Simulation summary

Compound  Symmetry  System  Method  Remark  Isotropic component of the aluminum-27 hyperfine interaction [MHz]  b(²⁷Al) = (A∥ − A_iso)/2 [MHz]
wurtzite AlN  P63mc  C on N's site next to Y on Al's site, charge 0, spin 1/2, about C3v symmetry, nucleus: Al with 4 N at 1.88 to 1.89 Å, 4.19 Å from the atom with the most spin, mean of 6 alike  DD-PBE0 on HSE06 geometries  the isotropic part lacks core polarization  0.78  0.50
corundum (aluminum oxide)  -  Ca–H defect pair (Ca_Al–H_i), charge +2, spin 1, about C1 symmetry, nucleus: Al with 6 O at 1.80 to 2.19 Å, 2.19 Å from the atom with the most spin  HSE06  the isotropic part lacks core polarization  -11.6  0.26